Calculated properties

Within ωB97M-V//ωB97X-D3(BJ), the gas-phase dissociative ionization e⁻ + RuEt(CO) → RuEt⁺ (rearranged) + CO + 2 e⁻ (remark: not checked against measurements; unsure, as CCSD(T) disagrees) is found to have a thermochemical threshold energy at 0 K of 8.71 eV. Within ωB97M-V//ωB97X-D3(BJ), the gas-phase dissociative ionization e⁻ + Ni(CO)3(PMe3) → Ni(CO)2(PMe3)⁺ + CO + 2 e⁻ (remark: not checked against measurements; far from the other functionals; the double hybrid and the other functionals disagree) is found to have a thermochemical threshold energy at 0 K of 7.52 eV. Within PBE0-D3(BJ)//ωB97X-D3(BJ), the fragmentation of gaseous Ni(NH₂) into Ni⁻ and NH₂ upon electron attachment (remark: not checked against measurements; the double hybrid and the other functionals disagree) is found to have a thermochemical threshold energy at 0 K of 1.64 eV. Within CCSD(T)//ωB97X-D3(BJ), the gas-phase reaction e + WCl₅ → WCl₄ + Cl⁺ + 2e (remark: not checked against measurements) is found to have a thermochemical threshold energy at 0 K of 15.63 eV. the gas-phase dissociative ionization e⁻ + C3F6 → C2F3 + CF3⁺ + 2 e⁻ (parent molecule: hexafluoropropene) was studied in r²SCAN-D4//ωB97X-D3(BJ), where its thermochemical threshold energy at 0 K equals 13.49 eV. Within B2GP-PLYP-D3(BJ)//ωB97X-D3(BJ), the gas-phase dissociative ionization e⁻ + IrCp(C2Me2) → IrCp⁺ + MeC≡CMe + 2 e⁻ (C2Me2: 2-butyne) (remark: not checked against measurements) is found to have a thermochemical threshold energy at 0 K of 10.98 eV. Within PBE0-D3(BJ)//ωB97X-D3(BJ), the gas-phase reaction e + GeCl₃(OH) → GeCl₂(OH) + Cl⁺ + 2e (remark: not checked against measurements) is found to have a thermochemical threshold energy at 0 K of 16.78 eV. the gas-phase electron–SnClI collision process yielding the SnI⁺ fragment ion, a neutral Cl atom and 2 free electrons was studied in CCSD(T)//ωB97X-D3(BJ) (remark: not checked against measurements), where its thermochemical threshold energy at 0 K equals 10.76 eV. the gas-phase dissociative ionization e⁻ + SiBr → Si⁺ + Br + 2 e⁻ was studied in B2GP-PLYP-D3(BJ)//ωB97X-D3(BJ) (remark: not checked against measurements), where its thermochemical threshold energy at 0 K equals 11.70 eV. the loss of F⁻ from CHF₂Cl on gas-phase electron attachment to leave neutral CHFCl was studied in ωB97M-V//ωB97X-D3(BJ) (remark: not checked against measurements), where its thermochemical threshold energy at 0 K equals 1.74 eV. the gas-phase dissociative ionization e⁻ + IrCp(CO)(SMe2) → IrCp(CO)⁺ + Me2S + 2 e⁻ was studied in B2GP-PLYP-D3(BJ)//ωB97X-D3(BJ) (remark: not checked against measurements), where its thermochemical threshold energy at 0 K equals 9.38 eV. the gas-phase dissociative electron attachment e⁻ + HfMe2 → HfMe⁻ + CH3 was studied in ωB97M-V//ωB97X-D3(BJ) (remark: not checked against measurements; the spin-orbit correction may lower a closed shell slightly too much), where its thermochemical threshold energy at 0 K equals 3.05 eV.